{"compound": "Zr₂VSe₆", "system": "neutral antisite Zr on the vanadium sublattice in a sheet, 36-atom simulation cell", "method": "r2SCAN+D3(BJ)-ATM", "DOS within ~0.4 eV of E_F [states/eV per atom]": 0.259, "spin polarization P close to the Fermi level [%]": 73.59, "net μ_spin per cell [μB]": 3.412, "maximum atom-resolved spin moment [μB]": 1.358}
{"compound": "Ba₂GaAl₄Si₃", "space_group": "P4̄m2, #115", "system": "neutral antisite Ba on the Ga sublattice, 40-atom simulation cell", "method": "TASK", "DOS within ~0.4 eV of E_F [states/eV per atom]": 0.367}
{"compound": "Nb₄ZnSi", "space_group": "P4/mcc, #124", "system": "neutral antisite Zn on the Si sublattice, 24-atom simulation cell", "method": "DFT-r2SCAN", "DOS within ~0.4 eV of E_F [states/eV per atom]": 0.658}
{"compound": "Ni₂In₃", "space_group": "P3̄m1, #164", "system": "vanadium-for-Ni substitution, 1/12 substitution", "method": "DFT-HSE06", "DOS within ~0.4 eV of E_F [states/eV per atom]": 0.286, "spin polarization P close to the Fermi level [%]": 5.97, "maximum atom-resolved spin moment [μB]": 2.849}
{"compound": "IrNi₆Cu", "space_group": "P4/mmm, #123", "system": "Co-for-Ir substitution, 1/4 substitution", "method": "DFT-r2SCAN", "DOS within ~0.4 eV of E_F [states/eV per atom]": 1.000, "spin polarization P close to the Fermi level [%]": -55.85, "net μ_spin per cell [μB]": 21.35, "maximum atom-resolved spin moment [μB]": 2.094}
{"compound": "IrRh₅Al₆", "space_group": "C2/m, #12", "system": "Ge-for-Al substitution (next to 2 Ir and 6 Rh), 1/18 substitution", "method": "DFT-HSE06", "DOS within ~0.4 eV of E_F [states/eV per atom]": 0.271}
{"compound": "ZrNb₂N₃", "space_group": "R32, #155", "system": "neutral Nb vacancy (site 2 of 2), 48-atom simulation cell", "method": "DFT-HSE06", "DOS within ~0.4 eV of E_F [states/eV per atom]": 0.248}
{"compound": "LaPd₄ZnAl₂", "space_group": "R3̄m, #166", "system": "Cd-for-Zn substitution, 1/4 substitution", "method": "DFT-r2SCAN", "DOS within ~0.4 eV of E_F [states/eV per atom]": 0.438}